Q: What does RPBE//rev-vdW-DF2 give for loss of one H atom from adsorbed CH$_3$N to the surface, forming CH$_2$N* and H*, on Si-terminated MoSi$_2$(112) in the tetragonal phase (remark: not checked against measurements)?
A: The reaction energy with each species adsorbed separately is 0.22 eV.